[GGA-PBEsol] MnFe3Co2Ni2 (space group C222) (remark: doubtful): alloy formation enthalpy from the I-4m2 parent compounds Mn2CoNi and Fe2CoNi = 21.39 meV atom⁻¹, νH = 0.280, speed of sound (longitudinal, polycrystalline) = 5.823 km s⁻¹, transverse elastic wave velocity in the polycrystal = 3.217 km s⁻¹, θD^el = 485.6 K